At the DFT (r2SCAN) level, Ca3MgNi8 [R3m] shows a total magnetic moment per atom of 0.15 μB per atom.

At the DFT (r2SCAN) level, Zr7Co2Au2 [Imm2] shows a total magnetic moment per atom of 0.00 μB per atom.

At the r²SCAN+rVV10 level, RbGdMgSe3 [Cmcm] shows a total magnetic moment per atom of 0.00 μB per atom.

At the r²SCAN+rVV10 level, NpP2O6F2 [C2/m] shows a total magnetic moment per atom of 0.00 μB per atom.

At the DFT (r2SCAN) level, NaNiUSe3 [Cmcm] shows a total magnetic moment per atom of 0.17 μB per atom.

At the r²SCAN+U level, Na2VO(P2O7) [P4bm] shows a total magnetic moment per atom of 0.00 μB per atom.

According to r²SCAN+U, Li2CoF5 [C2/c] has a total magnetic moment per atom of 0.00 μB per atom.

At the r²SCAN+rVV10 level, K2Y2PaSe6 [C2/m] shows a total magnetic moment per atom of 0.09 μB per atom.